DFT results

harmonic transition-state theory on RPBE//rev-vdW-DF2 run on RuF5(a) + AlH3(a) → AlH3F(a) + RuF4(a) on a Ru(0001) surface finished: common logarithm of the rate constant of the forward reaction in s⁻¹ per site, at 200 °C and unit coverages = 9.5, common logarithm of the rate constant of the forward reaction in s⁻¹ per site, at 300 °C and unit coverages = 10.1, common logarithm of the rate constant of the forward reaction in s⁻¹ per site, at 400 °C and unit coverages = 10.5, log₁₀(k_−1/s⁻¹), reverse step, per site with θ = 1 for each reacting adsorbate, T = 300 °C = -10.1
harmonic transition-state theory on RPBE//rev-vdW-DF2 run on C6H6* → cyclo[CCHCHCHCHCH]* + H* on the Mo(110) surface finished: lg(k_fwd/s⁻¹) at 200 °C = 5.0, lg(k_fwd/s⁻¹) at 300 °C = 6.5, lg(k_fwd/s⁻¹) at 400 °C = 7.5, log₁₀(k_−1/s⁻¹), reverse step, per site with θ = 1 for each reacting adsorbate, T = 300 °C = 7.9, log10 of the fraction of gas-phase collisions with the surface that lead to reaction at 300 °C = -1.7